Compound  Symmetry  Method  Atomic volume [Å³ per atom]
ZrPt2Se6  P-3m1  rev-vdW-DF2  22.8